First-principles data

| Crystal | System | Theory | Remark | Result |
|---|---|---|---|---|
| a-In–Ga–Zn–O with cation ratio In:Ga:Zn = 10:1:1 | Ga atom (bonded to 5 O; 3.50 Å from the defect) at interstitial H (charge -1; as H on metal; nearest metals In at 1.8 Å, Zn at 2.7 Å, In at 2.9 Å, In at 3.3 Å and Ga at 3.3 Å) | r²SCAN | not checked against measurements; a learned potential made the glass; the structure isn't a minimum in HSE06; usually not the lowest form at this charge; without the cell's charged background, about 0.2 eV higher per unit of positive charge; with the core hole its sign may differ | initial-state gallium 1s core-electron binding energy minus its mean value in the film without defects -0.03 eV; ΔEB(Ga 1s, initial state) with respect to the same site in the defect-free cell -0.06 eV |
| reaction Si2H6* + F* → SiH3SiH2* + HF* on Si-terminated tetragonal MoSi2(112) precovered with 14.5 F per nm² | 1.24 nm² cell | rev-vdW-DF2 | this method missed its lab check on clean surfaces' barriers; the surface itself rearranges; an adsorbed state may be short-lived; the layer rearranges into a higher form than its reference, and a lower one may exist; the layer has a lower arrangement that the search missed; the barrier may be too high, as the path starts above the reactants' lowest state; may include a further rebuilding of the surface | reverse barrier referenced to the products adsorbed separately 1.52 eV |